{"compound": "cesium lead fluorocarbonate", "space_group": "#187", "method": "r2SCAN shifted to the HSE06 gap", "direct optical absorption onset E_onset at 1 μm⁻¹ [eV]": 5.02, "calculated absorption edge offset above Eg [eV]": 0.32, "direct optical absorption onset E_onset at 10 μm⁻¹ [eV]": 5.16, "α at 589 nm (direct transitions only) [per μm]": 0.00, "theoretical maximum power conversion efficiency of a 0.5 μm thick solar cell from direct absorption [%]": 0.0}
{"compound": "Co6OF11", "space_group": "P1", "method": "r2SCAN+U shifted to the HSE06 gap", "direct optical absorption onset E_onset at 1 μm⁻¹ [eV]": 2.90, "calculated absorption edge offset above Eg [eV]": 0.15, "direct optical absorption onset E_onset at 10 μm⁻¹ [eV]": 2.93, "α at 589 nm (direct transitions only) [per μm]": 0.00, "theoretical maximum power conversion efficiency of a 0.5 μm thick solar cell from direct absorption [%]": 5.2}
{"compound": "KCa₂NpO₆", "space_group": "#146", "method": "r2SCAN shifted to the HSE06 gap", "direct optical absorption onset E_onset at 1 μm⁻¹ [eV]": 3.37, "calculated absorption edge offset above Eg [eV]": 0.12, "direct optical absorption onset E_onset at 10 μm⁻¹ [eV]": 4.33, "α at 589 nm (direct transitions only) [per μm]": 0.00, "theoretical maximum power conversion efficiency of a 0.5 μm thick solar cell from direct absorption [%]": 1.5}
{"compound": "C₆H₄N₂O₆", "space_group": "#14", "method": "r2SCAN+rVV10 shifted to the HSE06 gap", "direct optical absorption onset E_onset at 1 μm⁻¹ [eV]": 3.26, "calculated absorption edge offset above Eg [eV]": 0.04, "direct optical absorption onset E_onset at 10 μm⁻¹ [eV]": 3.44, "α at 589 nm (direct transitions only) [per μm]": 0.00, "theoretical maximum power conversion efficiency of a 0.5 μm thick solar cell from direct absorption [%]": 2.5}